Simulation summary

[r²SCAN] trigonal ordered Sn₀.₅Ge₁.₅C [#156]: formation energy = 0.63 eV per atom